First-principles data

Hf4GaGeSi2 [P-6m2] | PBEsol | electronic DOS in a window of about ±0.2 eV centered on the Fermi energy 0.395 states/eV per atom | G_VRH 47.48 GPa | aggregate Young's modulus Y (VRH) 125.5 GPa | elastic constant C11 141.3 GPa | elastic constant C12 92.77 GPa | elastic constant C13 103.3 GPa
intermetallic Y₂PdMn₃Al₄ [#115] | AM05 (remark: doubtful: it includes the strain energy of another functional's geometry) | heat of formation -0.17 eV/atom
cadmium sulfide CdS [#186] | r2SCAN | electron band mass 0.14 m0 [lab value: CdS (phase not stated): electron mass = 0.2 m_e (isotropic)]
potassium indium scandium iodide K₂InScI₆ [#146] | HSE06 | heat of formation -1.39 eV/atom
mercury zinc sulfide HgZn₃S₄ [#156], +1% biaxial strain in the (0001) plane | HSE06 | calculated lowest direct bandgap 1.904 eV | directional harmonic mean hole mass ⟨1/mh*⟩⁻¹ 0.521 m0
palladium cobalt nickel germanide PdCoNi₂Ge₂ [#187] | HSE06 | average volume per atom 12.3 Å³/atom
iron tin silicide Fe₆SnSi [#123], +2.4% uniaxial strain along [110] | r2SCAN | magnetic moment per atom 1.72 μB per atom
Co1 Mn2 O4 S2 [#8], +1.6% uniaxial strain along [010] | r2SCAN+rVV10 | electronic DOS in a window of about ±0.2 eV centered on the Fermi energy 0.266 states/eV per atom | spin polarization near EF -28.25 % | maximum local spin moment 2.767 Bohr magnetons | strain energy per atom 1.765 meV/atom | σ (uniaxial, tension positive) 2.258 GPa
cesium chromium vanadium oxide CsCrV₂O₇ [#13] | r2SCAN | magnetic moment per atom 0.27 μB per atom
intermetallic W₂IrRh₃Al₂ [#42] | r2SCAN | cell length a 5.646 Å | cell length b 5.661 Å | cell length c 13.96 Å | crystal density 13.73 g/cm3 | average nearest-neighbor distance 2.603 Å
tungsten oxide WO₃ [#221], at 20 GPa | LDA (remark: doubtful) | electron band mass 0.22 m0 [lab value: WO3 (P21/c) at ambient pressure: electron mass = 0.9 m_e (298 K, approximate value)]
scandium platinum arsenide ScPt₅As [#123] | r2SCAN | average volume per atom 16.2 Å³/atom